Relaxed structures from a DFT study of MoF6 adsorbed on bare TiN(111), ending in Ti

They can include metastable forms and reference structures, such as a clean host or a free molecule. Learned potentials proposed many of the starting structures, and made any amorphous part.

A slab (F6MoN36O12Ti48, net moment 3 μB), relaxed in r2SCAN+rVV10 with the first 48 atoms held:
103
Lattice="10.3475 0 0 -5.1737 8.9612 0 0 0 29" pbc="T T F"
O 1.725 0 5
O 6.898 0 5
O -0.862 1.494 5
O 4.311 1.494 5
O 1.725 2.987 5
O 6.898 2.987 5
O -0.862 4.481 5
O 4.311 4.481 5
O -3.449 5.974 5
O 1.725 5.974 5
O -0.862 7.468 5
O 4.311 7.468 5
Ti 3.449 0 5.95
Ti 8.623 0 5.95
Ti 0.862 1.494 5.95
Ti 6.036 1.494 5.95
Ti -1.725 2.987 5.95
Ti 3.449 2.987 5.95
Ti 0.862 4.481 5.95
Ti 6.036 4.481 5.95
Ti -1.725 5.974 5.95
Ti 3.449 5.974 5.95
Ti -4.311 7.468 5.95
Ti 0.862 7.468 5.95
N 0 0 7.17
N 5.174 0 7.17
N 2.587 1.494 7.17
N 7.761 1.494 7.17
N 0 2.987 7.17
N 5.174 2.987 7.17
N -2.587 4.481 7.17
N 2.587 4.481 7.17
N 0 5.974 7.17
N 5.174 5.974 7.17
N -2.587 7.468 7.17
N 2.587 7.468 7.17
Ti 1.725 0 8.389
Ti 6.898 0 8.389
Ti -0.862 1.494 8.389
Ti 4.311 1.494 8.389
Ti 1.725 2.987 8.389
Ti 6.898 2.987 8.389
Ti -0.862 4.481 8.389
Ti 4.311 4.481 8.389
Ti -3.449 5.974 8.389
Ti 1.725 5.974 8.389
Ti -0.862 7.468 8.389
Ti 4.311 7.468 8.389
N 3.463 0.002 9.63
N 8.618 0.005 9.628
N 0.869 1.489 9.627
N 6.042 1.504 9.632
N -1.711 2.997 9.624
N 3.455 2.996 9.627
N 0.865 4.48 9.626
N 6.035 4.487 9.625
N -1.718 5.973 9.62
N 3.43 5.981 9.626
N 0.86 7.474 9.626
N 6.034 7.47 9.623
Ti 7.776 1.522 10.843
Ti 7.754 4.476 10.848
Ti -2.584 7.469 10.827
Ti 5.192 0.019 10.867
Ti 2.606 1.505 10.852
Ti 0.021 2.972 10.869
Ti 5.183 2.996 10.877
Ti 2.581 4.48 10.865
Ti 0.006 5.984 10.861
Ti 5.138 5.987 10.854
Ti 2.575 7.482 10.864
Ti 5.159 8.956 10.866
N -0.851 4.461 12.048
N 6.865 5.985 11.993
N -3.453 8.955 12.019
N 6.904 0.023 12.114
N -0.845 1.509 12.074
N 4.319 1.494 12.098
N 1.735 2.964 12.096
N 6.919 3.017 12.078
N 4.324 4.491 12.067
N 1.716 5.967 12.117
N -0.865 7.47 12.104
N 4.314 7.476 12.093
Ti 3.435 0.017 13.215
Ti 8.63 0.016 13.177
Ti 0.898 1.416 13.233
Ti 6.044 1.544 13.206
Ti 3.474 3.041 13.173
Ti 8.628 2.973 13.207
Ti 6.063 4.557 13.231
Ti -1.708 5.912 13.228
Ti 3.455 6 13.181
Ti -4.245 7.469 13.234
Ti 0.834 4.454 13.253
Ti 0.73 7.298 13.421
F 5.236 0.092 14.418
F 2.621 7.542 14.418
F 6.855 6.02 14.514
F -3.395 8.917 14.538
F 0.941 4.329 15.271
Mo -0.3 5.928 15.261
F -1.26 7.267 16.184

A slab (F6MoN36O12Ti48, net moment 0.8 μB), relaxed in r2SCAN+rVV10 with the first 48 atoms held:
103
Lattice="10.3475 0 0 -5.1737 8.9612 0 0 0 29" pbc="T T F"
O 1.725 0 5
O 6.898 0 5
O -0.862 1.494 5
O 4.311 1.494 5
O 1.725 2.987 5
O 6.898 2.987 5
O -0.862 4.481 5
O 4.311 4.481 5
O -3.449 5.974 5
O 1.725 5.974 5
O -0.862 7.468 5
O 4.311 7.468 5
Ti 3.449 0 5.95
Ti 8.623 0 5.95
Ti 0.862 1.494 5.95
Ti 6.036 1.494 5.95
Ti -1.725 2.987 5.95
Ti 3.449 2.987 5.95
Ti 0.862 4.481 5.95
Ti 6.036 4.481 5.95
Ti -1.725 5.974 5.95
Ti 3.449 5.974 5.95
Ti -4.311 7.468 5.95
Ti 0.862 7.468 5.95
N 0 0 7.17
N 5.174 0 7.17
N 2.587 1.494 7.17
N 7.761 1.494 7.17
N 0 2.987 7.17
N 5.174 2.987 7.17
N -2.587 4.481 7.17
N 2.587 4.481 7.17
N 0 5.974 7.17
N 5.174 5.974 7.17
N -2.587 7.468 7.17
N 2.587 7.468 7.17
Ti 1.725 0 8.389
Ti 6.898 0 8.389
Ti -0.862 1.494 8.389
Ti 4.311 1.494 8.389
Ti 1.725 2.987 8.389
Ti 6.898 2.987 8.389
Ti -0.862 4.481 8.389
Ti 4.311 4.481 8.389
Ti -3.449 5.974 8.389
Ti 1.725 5.974 8.389
Ti -0.862 7.468 8.389
Ti 4.311 7.468 8.389
N 8.618 0.003 9.623
N 0.862 1.482 9.623
N 6.038 1.502 9.617
N -1.723 2.994 9.631
N 3.457 2.988 9.621
N 0.866 4.476 9.621
N 6.043 4.497 9.629
N -1.725 5.974 9.624
N 3.454 5.979 9.627
N 0.857 7.462 9.618
N 6.025 7.469 9.623
N -1.727 8.958 9.614
Ti 5.187 0.008 10.839
Ti 2.581 1.508 10.834
Ti 0.016 2.96 10.847
Ti 0.003 5.951 10.848
Ti -2.618 7.451 10.836
Ti 2.559 7.465 10.839
Ti 7.753 1.5 10.874
Ti 5.201 3.011 10.857
Ti -2.579 4.486 10.868
Ti 2.591 4.483 10.866
Ti 5.173 5.983 10.887
Ti 5.157 8.953 10.87
N 1.732 2.985 12.037
N -0.819 7.462 12.04
N 1.661 0 12.071
N 6.884 0.016 12.05
N -0.855 1.496 12.081
N 4.347 1.526 12.061
N 6.911 2.982 12.07
N -0.847 4.479 12.104
N 4.301 4.477 12.084
N 1.713 5.955 12.063
N 4.328 7.47 12.132
N 6.879 5.979 12.155
Ti -1.777 8.944 13.088
Ti 8.601 0.015 13.18
Ti 0.858 1.54 13.225
Ti 6.036 1.48 13.199
Ti 3.416 2.975 13.161
Ti 8.594 3.009 13.186
Ti 6.016 4.414 13.218
Ti 0.888 4.46 13.198
Ti 3.45 5.975 13.185
Ti 0.969 7.47 13.202
Ti -1.749 6.15 13.3
Ti -4.171 7.501 13.454
F 10.2 0.15 14.415
F -2.525 4.489 14.422
F 0.081 5.906 14.426
F 5.063 5.857 14.409
F -0.015 8.84 14.527
Mo -2.047 7.966 15.148
F -3.907 7.477 15.548

A slab (F6MoN36O12Ti48, net moment 4.8 μB), relaxed in r2SCAN+rVV10 with the first 48 atoms held:
103
Lattice="10.3475 0 0 -5.1737 8.9612 0 0 0 29" pbc="T T F"
O 1.725 0 5
O 6.898 0 5
O -0.862 1.494 5
O 4.311 1.494 5
O 1.725 2.987 5
O 6.898 2.987 5
O -0.862 4.481 5
O 4.311 4.481 5
O -3.449 5.974 5
O 1.725 5.974 5
O -0.862 7.468 5
O 4.311 7.468 5
Ti 3.449 0 5.95
Ti 8.623 0 5.95
Ti 0.862 1.494 5.95
Ti 6.036 1.494 5.95
Ti -1.725 2.987 5.95
Ti 3.449 2.987 5.95
Ti 0.862 4.481 5.95
Ti 6.036 4.481 5.95
Ti -1.725 5.974 5.95
Ti 3.449 5.974 5.95
Ti -4.311 7.468 5.95
Ti 0.862 7.468 5.95
N 0 0 7.17
N 5.174 0 7.17
N 2.587 1.494 7.17
N 7.761 1.494 7.17
N 0 2.987 7.17
N 5.174 2.987 7.17
N -2.587 4.481 7.17
N 2.587 4.481 7.17
N 0 5.974 7.17
N 5.174 5.974 7.17
N -2.587 7.468 7.17
N 2.587 7.468 7.17
Ti 1.725 0 8.389
Ti 6.898 0 8.389
Ti -0.862 1.494 8.389
Ti 4.311 1.494 8.389
Ti 1.725 2.987 8.389
Ti 6.898 2.987 8.389
Ti -0.862 4.481 8.389
Ti 4.311 4.481 8.389
Ti -3.449 5.974 8.389
Ti 1.725 5.974 8.389
Ti -0.862 7.468 8.389
Ti 4.311 7.468 8.389
N 3.451 0.001 9.625
N 8.616 0.002 9.627
N 0.868 1.492 9.624
N 6.038 1.493 9.629
N -1.719 2.99 9.62
N 3.457 2.981 9.625
N 0.867 4.487 9.624
N 6.035 4.482 9.624
N -1.717 5.981 9.625
N 3.444 5.981 9.626
N 0.862 7.471 9.629
N 6.034 7.468 9.621
Ti 0.009 2.995 10.85
Ti -2.583 4.483 10.846
Ti 5.17 0.003 10.874
Ti 2.604 1.485 10.872
Ti 7.765 1.503 10.868
Ti 5.18 2.984 10.858
Ti 2.597 4.464 10.85
Ti 0.018 5.969 10.875
Ti 5.162 5.976 10.862
Ti -2.6 7.467 10.857
Ti 2.584 7.47 10.865
Ti 5.162 8.955 10.855
N 1.744 2.977 12.046
N 6.905 0.009 12.096
N 4.299 1.494 12.143
N 9.484 1.49 12.079
N 6.908 2.999 12.084
N -0.848 4.503 12.077
N 4.314 4.484 12.072
N 1.724 5.975 12.105
N 6.887 5.984 12.051
N -0.867 7.466 12.088
N 4.31 7.467 12.071
N -3.463 8.958 12.062
Ti 0.872 1.512 13.166
Ti 6.04 1.481 13.223
Ti -1.716 3.004 13.18
Ti 3.425 3.037 13.198
Ti 0.897 4.462 13.204
Ti 6.064 4.527 13.171
Ti -1.738 5.975 13.213
Ti 3.455 5.994 13.19
Ti -4.315 7.478 13.184
Ti 3.455 8.954 13.239
Ti -1.754 8.936 13.263
Ti 0.778 7.579 13.354
F 7.921 1.556 14.41
F -0.005 5.826 14.378
F 5.396 1.86 15.066
F 3.387 0.4 15.178
Mo 0.149 8.794 15.484
F -0.515 7.287 16.344
F 1.813 8.912 16.314

A slab (F6MoN36O12Ti48, net moment 4.3 μB), relaxed in r2SCAN+rVV10 with the first 48 atoms held:
103
Lattice="10.3475 0 0 -5.1737 8.9612 0 0 0 29" pbc="T T F"
O 1.725 0 5
O 6.898 0 5
O -0.862 1.494 5
O 4.311 1.494 5
O 1.725 2.987 5
O 6.898 2.987 5
O -0.862 4.481 5
O 4.311 4.481 5
O -3.449 5.974 5
O 1.725 5.974 5
O -0.862 7.468 5
O 4.311 7.468 5
Ti 3.449 0 5.95
Ti 8.623 0 5.95
Ti 0.862 1.494 5.95
Ti 6.036 1.494 5.95
Ti -1.725 2.987 5.95
Ti 3.449 2.987 5.95
Ti 0.862 4.481 5.95
Ti 6.036 4.481 5.95
Ti -1.725 5.974 5.95
Ti 3.449 5.974 5.95
Ti -4.311 7.468 5.95
Ti 0.862 7.468 5.95
N 0 0 7.17
N 5.174 0 7.17
N 2.587 1.494 7.17
N 7.761 1.494 7.17
N 0 2.987 7.17
N 5.174 2.987 7.17
N -2.587 4.481 7.17
N 2.587 4.481 7.17
N 0 5.974 7.17
N 5.174 5.974 7.17
N -2.587 7.468 7.17
N 2.587 7.468 7.17
Ti 1.725 0 8.389
Ti 6.898 0 8.389
Ti -0.862 1.494 8.389
Ti 4.311 1.494 8.389
Ti 1.725 2.987 8.389
Ti 6.898 2.987 8.389
Ti -0.862 4.481 8.389
Ti 4.311 4.481 8.389
Ti -3.449 5.974 8.389
Ti 1.725 5.974 8.389
Ti -0.862 7.468 8.389
Ti 4.311 7.468 8.389
N 3.441 0.003 9.629
N 8.63 0.003 9.625
N 0.865 1.489 9.631
N 6.032 1.5 9.625
N -1.716 2.997 9.624
N 3.447 2.986 9.631
N 0.869 4.484 9.625
N 6.038 4.473 9.631
N -1.724 5.975 9.626
N 3.451 5.972 9.627
N -4.309 7.465 9.629
N 0.865 7.482 9.621
Ti 7.756 1.513 10.827
Ti 0.013 6.002 10.848
Ti 2.587 7.471 10.848
Ti 5.166 0.011 10.855
Ti 2.573 1.497 10.879
Ti 0.029 2.983 10.854
Ti 5.168 2.975 10.878
Ti 2.586 4.465 10.877
Ti 7.757 4.483 10.867
Ti 5.181 5.96 10.857
Ti -2.595 7.451 10.871
Ti 5.182 8.94 10.879
N -0.847 1.479 12.029
N -0.842 4.511 11.998
N 1.713 8.959 12.027
N 1.7 0.003 12.118
N 4.317 1.498 12.109
N 1.71 3.004 12.118
N 6.903 2.98 12.125
N 4.314 4.47 12.09
N -3.428 5.969 12.078
N 1.715 5.986 12.063
N -0.859 7.466 12.068
N 4.323 7.466 12.102
Ti 8.555 0.06 13.238
Ti 6.09 1.472 13.24
Ti -1.646 2.965 13.222
Ti 3.454 2.99 13.222
Ti 0.83 4.534 13.209
Ti 6.014 4.506 13.209
Ti -1.693 5.961 13.227
Ti 3.424 5.971 13.159
Ti 6.041 7.426 13.219
Ti 0.877 7.516 13.229
Ti -1.729 8.941 13.16
Ti 0.846 1.546 13.298
F 5.191 2.989 14.45
F -0.801 4.551 14.518
F 5.136 8.831 14.52
F 1.548 8.899 14.587
Mo 9.057 1.612 15.312
F 0.689 2.07 15.286
F 7.658 2.31 16.347

A slab (F6MoN36O12Ti48, net moment 0.2 μB), relaxed in r2SCAN+rVV10 with the first 48 atoms held:
103
Lattice="10.3475 0 0 -5.1737 8.9612 0 0 0 29" pbc="T T F"
O 1.725 0 5
O 6.898 0 5
O -0.862 1.494 5
O 4.311 1.494 5
O 1.725 2.987 5
O 6.898 2.987 5
O -0.862 4.481 5
O 4.311 4.481 5
O -3.449 5.974 5
O 1.725 5.974 5
O -0.862 7.468 5
O 4.311 7.468 5
Ti 3.449 0 5.95
Ti 8.623 0 5.95
Ti 0.862 1.494 5.95
Ti 6.036 1.494 5.95
Ti -1.725 2.987 5.95
Ti 3.449 2.987 5.95
Ti 0.862 4.481 5.95
Ti 6.036 4.481 5.95
Ti -1.725 5.974 5.95
Ti 3.449 5.974 5.95
Ti -4.311 7.468 5.95
Ti 0.862 7.468 5.95
N 0 0 7.17
N 5.174 0 7.17
N 2.587 1.494 7.17
N 7.761 1.494 7.17
N 0 2.987 7.17
N 5.174 2.987 7.17
N -2.587 4.481 7.17
N 2.587 4.481 7.17
N 0 5.974 7.17
N 5.174 5.974 7.17
N -2.587 7.468 7.17
N 2.587 7.468 7.17
Ti 1.725 0 8.389
Ti 6.898 0 8.389
Ti -0.862 1.494 8.389
Ti 4.311 1.494 8.389
Ti 1.725 2.987 8.389
Ti 6.898 2.987 8.389
Ti -0.862 4.481 8.389
Ti 4.311 4.481 8.389
Ti -3.449 5.974 8.389
Ti 1.725 5.974 8.389
Ti -0.862 7.468 8.389
Ti 4.311 7.468 8.389
N 8.621 0.007 9.623
N 0.856 1.496 9.616
N 6.023 1.489 9.617
N 3.444 2.985 9.609
N 8.615 2.991 9.621
N 0.857 4.479 9.619
N 6.04 4.487 9.613
N -1.712 5.976 9.632
N 3.453 5.988 9.617
N -4.295 7.481 9.625
N 0.865 7.46 9.634
N -1.713 8.95 9.621
Ti 2.594 1.448 10.83
Ti 5.173 3.003 10.839
Ti 2.578 4.52 10.836
Ti 5.196 5.985 10.845
Ti 10.328 0.015 10.859
Ti 7.741 1.481 10.855
Ti -0.021 2.994 10.86
Ti 7.744 4.49 10.859
Ti 0.027 5.937 10.893
Ti -2.554 7.473 10.898
Ti 2.599 7.481 10.873
Ti -0.009 8.937 10.88
N 1.713 2.994 11.965
N 4.346 4.516 12.032
N 1.762 0.006 12.122
N 6.869 0.003 12.093
N 4.317 1.464 12.059
N 9.464 1.511 12.079
N 6.904 2.984 12.051
N -0.842 4.472 12.096
N -3.425 5.957 12.102
N 1.704 5.962 12.126
N -0.874 7.486 12.143
N 4.284 7.471 12.096
Ti 3.425 2.986 13.069
Ti 6.028 7.465 13.134
Ti 8.595 0.055 13.21
Ti 0.9 1.544 13.229
Ti 6.028 1.536 13.174
Ti -1.735 3.012 13.168
Ti 6.029 4.461 13.201
Ti 3.44 5.924 13.172
Ti -1.686 5.975 13.217
Ti 0.873 7.474 13.206
Ti 0.91 4.353 13.393
Ti 3.441 0.165 13.456
F 5.204 5.965 14.405
F -2.65 7.367 14.402
F 2.622 7.422 14.425
F 5.136 8.9 14.391
Mo 2.299 2.432 15.085
F 3.201 0.647 15.436
F 1.279 4.214 15.351

A slab (F6MoN36O12Ti48, net moment 6.1 μB), relaxed in rev-vdW-DF2 with the first 48 atoms held:
103
Lattice="10.362 0 0 -5.181 8.9737 0 0 0 29.0406" pbc="T T F"
O 1.727 0 5.007
O 6.908 0 5.007
O -0.863 1.496 5.007
O 4.317 1.496 5.007
O 1.727 2.991 5.007
O 6.908 2.991 5.007
O -0.863 4.487 5.007
O 4.317 4.487 5.007
O -3.454 5.982 5.007
O 1.727 5.982 5.007
O -0.863 7.479 5.007
O 4.317 7.479 5.007
Ti 3.454 0 5.958
Ti 8.635 0 5.958
Ti 0.863 1.496 5.958
Ti 6.045 1.496 5.958
Ti -1.727 2.991 5.958
Ti 3.454 2.991 5.958
Ti 0.863 4.487 5.958
Ti 6.045 4.487 5.958
Ti -1.727 5.982 5.958
Ti 3.454 5.982 5.958
Ti -4.317 7.479 5.958
Ti 0.863 7.479 5.958
N 0 0 7.18
N 5.181 0 7.18
N 2.591 1.496 7.18
N 7.772 1.496 7.18
N 0 2.991 7.18
N 5.181 2.991 7.18
N -2.591 4.487 7.18
N 2.591 4.487 7.18
N 0 5.982 7.18
N 5.181 5.982 7.18
N -2.591 7.479 7.18
N 2.591 7.479 7.18
Ti 1.727 0 8.401
Ti 6.908 0 8.401
Ti -0.863 1.496 8.401
Ti 4.317 1.496 8.401
Ti 1.727 2.991 8.401
Ti 6.908 2.991 8.401
Ti -0.863 4.487 8.401
Ti 4.317 4.487 8.401
Ti -3.454 5.982 8.401
Ti 1.727 5.982 8.401
Ti -0.863 7.479 8.401
Ti 4.317 7.479 8.401
N 3.452 0.004 9.634
N 8.634 0.001 9.634
N 0.868 1.496 9.634
N 6.042 1.505 9.64
N -1.726 2.997 9.634
N 3.458 2.998 9.648
N 0.873 4.49 9.64
N 6.041 4.489 9.649
N -1.726 5.982 9.634
N 3.458 5.981 9.649
N 0.868 7.482 9.634
N 6.041 7.473 9.641
Ti 5.179 0.004 10.866
Ti 2.593 1.501 10.881
Ti 7.77 1.499 10.866
Ti 0.003 2.992 10.866
Ti 5.18 2.997 10.907
Ti 2.595 4.489 10.907
Ti 7.768 4.488 10.882
Ti 0.003 5.983 10.866
Ti 5.179 5.979 10.908
Ti -2.592 7.477 10.866
Ti 2.592 7.476 10.882
Ti 5.18 8.972 10.866
N 1.727 0.001 12.088
N 6.909 0.005 12.088
N -0.862 1.498 12.089
N 4.32 1.498 12.111
N 1.728 2.995 12.111
N 6.91 2.994 12.111
N -0.861 4.491 12.088
N -3.453 5.986 12.11
N 1.727 5.986 12.111
N -0.862 7.481 12.089
N 4.32 7.481 12.11
N 4.319 4.49 12.19
Ti 8.635 0.021 13.197
Ti 0.856 1.492 13.197
Ti 6.063 1.477 13.198
Ti -1.708 2.995 13.196
Ti 0.837 4.494 13.198
Ti -1.709 5.993 13.197
Ti -4.3 7.509 13.2
Ti 0.856 7.497 13.196
Ti -1.728 8.966 13.197
Ti 3.431 2.952 13.292
Ti 6.101 4.493 13.296
Ti 3.43 6.035 13.295
F 3.566 3.18 15.224
F 5.834 4.495 15.227
F 3.558 5.804 15.226
Mo 4.317 4.492 16.654
F 2.676 4.481 17.542
F 5.132 5.917 17.54
F 5.136 3.077 17.552

A slab (F6MoN36O12Ti48, net moment 5.5 μB), relaxed in vdW-DF2 with the first 48 atoms held:
103
Lattice="10.6041 0 0 -5.3021 9.1834 0 0 0 29.7192" pbc="T T F"
O 1.768 0 5.124
O 7.069 0 5.124
O -0.883 1.531 5.124
O 4.418 1.531 5.124
O 1.768 3.061 5.124
O 7.069 3.061 5.124
O -0.883 4.592 5.124
O 4.418 4.592 5.124
O -3.535 6.122 5.124
O 1.768 6.122 5.124
O -0.883 7.653 5.124
O 4.418 7.653 5.124
Ti 3.534 0 6.098
Ti 8.837 0 6.098
Ti 0.883 1.531 6.098
Ti 6.186 1.531 6.098
Ti -1.768 3.061 6.098
Ti 3.534 3.061 6.098
Ti 0.883 4.592 6.098
Ti 6.186 4.592 6.098
Ti -1.768 6.122 6.098
Ti 3.534 6.122 6.098
Ti -4.418 7.653 6.098
Ti 0.883 7.653 6.098
N 0 0 7.348
N 5.302 0 7.348
N 2.651 1.531 7.348
N 7.953 1.531 7.348
N 0 3.061 7.348
N 5.302 3.061 7.348
N -2.651 4.592 7.348
N 2.651 4.592 7.348
N 0 6.122 7.348
N 5.302 6.122 7.348
N -2.651 7.653 7.348
N 2.651 7.653 7.348
Ti 1.768 0 8.597
Ti 7.069 0 8.597
Ti -0.883 1.531 8.597
Ti 4.418 1.531 8.597
Ti 1.768 3.061 8.597
Ti 7.069 3.061 8.597
Ti -0.883 4.592 8.597
Ti 4.418 4.592 8.597
Ti -3.535 6.122 8.597
Ti 1.768 6.122 8.597
Ti -0.883 7.653 8.597
Ti 4.418 7.653 8.597
N 3.533 0.004 9.855
N 8.835 0 9.854
N 0.888 1.531 9.855
N 6.182 1.54 9.863
N -1.766 3.067 9.854
N 3.539 3.068 9.874
N 0.894 4.594 9.862
N 6.18 4.594 9.875
N -1.767 6.121 9.854
N 3.539 6.12 9.874
N 6.182 7.647 9.864
N 0.889 7.657 9.855
Ti 5.3 0.003 11.113
Ti 2.656 1.536 11.134
Ti 7.951 1.535 11.113
Ti 0.002 3.061 11.113
Ti 7.947 4.592 11.133
Ti 0.002 6.122 11.113
Ti -2.652 7.649 11.114
Ti 2.655 7.649 11.134
Ti 5.301 9.182 11.113
Ti 5.299 3.065 11.168
Ti 2.658 4.593 11.168
Ti 5.298 6.12 11.17
N 1.769 0.002 12.363
N 7.071 0.002 12.364
N -0.882 1.533 12.368
N 4.422 1.534 12.398
N 1.767 3.065 12.387
N 7.07 3.062 12.394
N -0.881 4.594 12.365
N -3.535 6.126 12.393
N 1.766 6.124 12.388
N -0.883 7.655 12.368
N 4.421 7.653 12.398
N 4.42 4.594 12.483
Ti 8.838 0.023 13.501
Ti 0.877 1.528 13.502
Ti 6.215 1.494 13.501
Ti -1.746 3.063 13.502
Ti 0.849 4.598 13.502
Ti -1.748 6.133 13.503
Ti -4.389 7.701 13.504
Ti 0.877 7.668 13.501
Ti -1.767 9.172 13.502
Ti 3.498 3.011 13.625
Ti 6.261 4.596 13.614
Ti 3.497 6.185 13.627
F 3.7 3.208 15.561
F 6.003 4.605 15.563
F 3.701 5.993 15.562
Mo 4.46 4.599 17.051
F 2.714 4.596 17.788
F 5.347 3.195 17.989
F 5.339 5.997 18.005

A slab (F6MoN36O12Ti48), relaxed in rev-vdW-DF2 with the first 48 atoms held:
103
Lattice="10.362 0 0 -5.181 8.9737 0 0 0 29.0406" pbc="T T F"
O 1.727 0 5.007
O 6.908 0 5.007
O -0.863 1.496 5.007
O 4.317 1.496 5.007
O 1.727 2.991 5.007
O 6.908 2.991 5.007
O -0.863 4.487 5.007
O 4.317 4.487 5.007
O -3.454 5.982 5.007
O 1.727 5.982 5.007
O -0.863 7.479 5.007
O 4.317 7.479 5.007
Ti 3.454 0 5.958
Ti 8.635 0 5.958
Ti 0.863 1.496 5.958
Ti 6.045 1.496 5.958
Ti -1.727 2.991 5.958
Ti 3.454 2.991 5.958
Ti 0.863 4.487 5.958
Ti 6.045 4.487 5.958
Ti -1.727 5.982 5.958
Ti 3.454 5.982 5.958
Ti -4.317 7.479 5.958
Ti 0.863 7.479 5.958
N 0 0 7.18
N 5.181 0 7.18
N 2.591 1.496 7.18
N 7.772 1.496 7.18
N 0 2.991 7.18
N 5.181 2.991 7.18
N -2.591 4.487 7.18
N 2.591 4.487 7.18
N 0 5.982 7.18
N 5.181 5.982 7.18
N -2.591 7.479 7.18
N 2.591 7.479 7.18
Ti 1.727 0 8.401
Ti 6.908 0 8.401
Ti -0.863 1.496 8.401
Ti 4.317 1.496 8.401
Ti 1.727 2.991 8.401
Ti 6.908 2.991 8.401
Ti -0.863 4.487 8.401
Ti 4.317 4.487 8.401
Ti -3.454 5.982 8.401
Ti 1.727 5.982 8.401
Ti -0.863 7.479 8.401
Ti 4.317 7.479 8.401
N 8.634 0.005 9.638
N 0.857 1.498 9.631
N 6.033 1.488 9.632
N 3.45 2.99 9.623
N 8.627 2.993 9.635
N 0.857 4.487 9.634
N 6.05 4.494 9.629
N -1.717 5.984 9.647
N 3.459 5.998 9.632
N -4.301 7.492 9.64
N 0.865 7.47 9.647
N -1.716 8.962 9.635
Ti 2.599 1.456 10.843
Ti 2.583 4.526 10.848
Ti 10.344 0.013 10.877
Ti 7.753 1.484 10.867
Ti -0.023 2.998 10.873
Ti 5.185 3.003 10.85
Ti 7.762 4.49 10.876
Ti 0.017 5.95 10.909
Ti 5.201 5.995 10.859
Ti -2.562 7.483 10.911
Ti 2.596 7.489 10.885
Ti -0.01 8.947 10.892
N 1.713 2.999 11.987
N 1.765 0.005 12.139
N 6.878 0.005 12.116
N 4.326 1.466 12.083
N 9.475 1.516 12.104
N 6.912 2.988 12.079
N -0.841 4.476 12.127
N 4.348 4.521 12.053
N -3.431 5.966 12.121
N 1.706 5.962 12.145
N 4.295 7.481 12.113
N -0.873 7.5 12.168
Ti 3.425 2.989 13.076
Ti 8.618 0.035 13.219
Ti 0.9 1.532 13.237
Ti 6.038 1.537 13.183
Ti 8.621 3.012 13.181
Ti 6.029 4.478 13.207
Ti 3.451 5.947 13.188
Ti -1.698 5.992 13.226
Ti 0.889 7.478 13.216
Ti 6.037 7.476 13.169
Ti 3.437 0.15 13.442
Ti 0.912 4.358 13.388
F 5.136 8.921 14.441
F 5.209 5.956 14.455
F -2.647 7.367 14.457
F 2.61 7.436 14.476
Mo 2.304 2.438 15.101
F 3.278 0.682 15.443
F 1.254 4.212 15.362

A slab (F6MoN36O12Ti48), relaxed in vdW-DF2 with the first 48 atoms held:
103
Lattice="10.6041 0 0 -5.3021 9.1834 0 0 0 29.7192" pbc="T T F"
O 1.768 0 5.124
O 7.069 0 5.124
O -0.883 1.531 5.124
O 4.418 1.531 5.124
O 1.768 3.061 5.124
O 7.069 3.061 5.124
O -0.883 4.592 5.124
O 4.418 4.592 5.124
O -3.535 6.122 5.124
O 1.768 6.122 5.124
O -0.883 7.653 5.124
O 4.418 7.653 5.124
Ti 3.534 0 6.098
Ti 8.837 0 6.098
Ti 0.883 1.531 6.098
Ti 6.186 1.531 6.098
Ti -1.768 3.061 6.098
Ti 3.534 3.061 6.098
Ti 0.883 4.592 6.098
Ti 6.186 4.592 6.098
Ti -1.768 6.122 6.098
Ti 3.534 6.122 6.098
Ti -4.418 7.653 6.098
Ti 0.883 7.653 6.098
N 0 0 7.348
N 5.302 0 7.348
N 2.651 1.531 7.348
N 7.953 1.531 7.348
N 0 3.061 7.348
N 5.302 3.061 7.348
N -2.651 4.592 7.348
N 2.651 4.592 7.348
N 0 6.122 7.348
N 5.302 6.122 7.348
N -2.651 7.653 7.348
N 2.651 7.653 7.348
Ti 1.768 0 8.597
Ti 7.069 0 8.597
Ti -0.883 1.531 8.597
Ti 4.418 1.531 8.597
Ti 1.768 3.061 8.597
Ti 7.069 3.061 8.597
Ti -0.883 4.592 8.597
Ti 4.418 4.592 8.597
Ti -3.535 6.122 8.597
Ti 1.768 6.122 8.597
Ti -0.883 7.653 8.597
Ti 4.418 7.653 8.597
N 3.529 3.058 9.846
N 6.189 4.598 9.849
N 8.835 0.008 9.858
N 0.879 1.531 9.855
N 6.172 1.526 9.852
N 8.832 3.065 9.856
N 0.879 4.587 9.854
N -1.755 6.123 9.868
N 3.538 6.135 9.854
N 0.886 7.646 9.87
N -4.404 7.666 9.863
N -1.758 9.173 9.859
Ti 10.579 0.015 11.123
Ti 2.657 1.478 11.103
Ti 7.929 1.524 11.111
Ti -0.019 3.067 11.131
Ti 5.3 3.079 11.102
Ti 2.638 4.629 11.1
Ti 7.934 4.602 11.118
Ti 5.323 6.131 11.108
Ti 2.668 7.673 11.133
Ti -0.01 9.158 11.143
Ti 0.032 6.077 11.156
Ti -2.61 7.657 11.168
N 1.757 3.067 12.269
N 7.074 3.058 12.349
N 4.452 4.627 12.344
N 1.803 0.002 12.428
N 7.039 0.004 12.397
N 4.422 1.504 12.37
N 9.7 1.547 12.385
N -0.863 4.582 12.398
N -3.511 6.104 12.403
N 1.745 6.109 12.424
N -0.894 7.667 12.441
N 4.395 7.658 12.398
Ti 3.503 3.063 13.399
Ti 8.801 0.066 13.53
Ti 6.183 1.575 13.485
Ti -1.777 3.087 13.479
Ti 6.192 4.56 13.523
Ti -1.726 6.114 13.533
Ti 3.512 6.076 13.481
Ti 6.179 7.646 13.455
Ti 0.879 7.652 13.514
Ti 0.938 1.591 13.574
Ti 0.927 4.454 13.742
Ti 3.534 0.181 13.797
F 5.254 9.14 14.736
F 5.327 6.08 14.752
F -2.696 7.538 14.754
F 2.654 7.615 14.772
Mo 2.357 2.489 15.476
F 1.278 4.315 15.73
F 3.351 0.681 15.811
